Calculated properties

BEEF-vdW, on RPBE's structures run on InPtLa (P6̄2m), (112̄1) surface finished: adsorption energy ΔE_ads of OOH calculated with the BEEF-vdW functional = 1.93 eV